DFT results

r²SCAN run on monoclinic Au8CrGa2 in C2/m finished: site-resolved magnetic moment (Cr) = 3.80 μ_B